cubic InP (F-43m), chlorine interstitial defect (Cl_i), in the lowest-energy configuration along its migration path | HSE06 (remark: the same calculation in r2SCAN missed its lab check) | lowest principal value of the force dipole tensor at defect charge q = +1, Fermi level at the top of the valence band (positive when it dilates the crystal) 6.2 eV | median eigenvalue of Pij for q = +1 and EF = Ev (positive = lattice expansion) 7.3 eV | maximum principal elastic dipole, charge +1, EF − E_VBM = 0 (positive for expansion) 19.8 eV
monoclinic Ga2O3, nitrogen interstitial defect (N_i), most favourable atomic arrangement for each defect charge | r²SCAN (remark: the supercell may bias an open shell's anisotropy; not checked against measurements) | P_min (q = 0), lowest principal value of the elastic dipole tensor Pij (P > 0 for expansion) 6.7 eV | intermediate eigenvalue of the elastic dipole tensor in charge state 0 (positive for lattice expansion) 11.2 eV | largest principal value of the elastic dipole tensor in charge state 0 (positive for lattice expansion) 19.1 eV